Simulation summary

1. PrRu₂Si₂ (space group I4/mmm): r2SCAN meta-GGA (remark: 4f moments left out) net magnetic moment 0.00 μB/atom; vs measured: saturation moment per atom = 0.538 μB (bulk magnetization)
2. InO (space group I4/mmm): r2SCAN's bands fitted to HSE06's (with spin-orbit coupling) band gap of the bands used, in HSE06 with spin-orbit coupling 1.64 eV